First-principles data

Compound; Symmetry; System; Theory; Remark; Result
GdNbO4; C2/c; -; PBEsol; -; "cell spin magnetic moment 28 μB; maximum local spin moment 6.874 μB"
zircon-type ZrSiO4; -; silicon-site ruthenium, on 1 of 8 sublattice sites; r2SCAN; -; cell spin magnetic moment 2 μB
CaIn2Bi2; P63/mmc; calcium-site tantalum, on 1 of 6 sublattice sites; WC; doubtful: the moment doesn't fit the electron count, so bands are partly filled on this k-mesh; "cell spin magnetic moment 1.222 μB; maximum local spin moment 0.497 μB"
montebrasite (LiHAlPO5); -; neutral aluminum vacancy (site 1 of 2), supercell of 36 atoms; PBEsol; -; cell spin magnetic moment 3 μB
Mg3CdSn2O8; C2/m; neutral tin vacancy, supercell of 28 atoms; r2SCAN; -; "cell spin magnetic moment 4 μB; maximum local spin moment 0.768 μB"
Mn3Al8CdSi; Cm; intermediate pair; PBEsol; doubtful: the moment doesn't fit the electron count, so bands are partly filled on this k-mesh; "cell spin magnetic moment 3.364 μB; maximum local spin moment 1.249 μB"
high-pressure clinoenstatite (MgSiO3); C2/c; C substituting for O (4-fold site), 8.33% C; PBEsol+SOC; -; "cell spin magnetic moment 2 μB; maximum local spin moment 0.778 μB; maximum on-site orbital magnetic moment (absolute value) 0.000 μB"
beta-V2O5; P21/m; oxygen-site bromine (site 5 of 5), on 1 of 20 sublattice sites; TASK; -; "cell spin magnetic moment 1 μB; maximum local spin moment 0.375 μB"
In6P5As; Pmm2; indium-site ruthenium (site 4 of 4), on 1 of 12 sublattice sites; r2SCAN; doubtful: the moment doesn't fit the electron count, so bands are partly filled on this k-mesh; "cell spin magnetic moment 0.889 μB; maximum local spin moment 0.425 μB"
HfZrVS6; -; vanadium-site tantalum in a sheet, on 1 of 4 sublattice sites; PBEsol; -; "cell spin magnetic moment 4 μB; maximum local spin moment 1.104 μB"
Al3NP2; Imm2; Ge substituting for N, 1 in 9; LDA; doubtful; "cell spin magnetic moment 0.000 μB; maximum local spin moment 0.000 μB"
Cr9Li2Si16; P1; near configuration; LDA; doubtful: the moment doesn't fit the electron count, so bands are partly filled on this k-mesh; "cell spin magnetic moment 2.405 μB; maximum local spin moment 0.476 μB"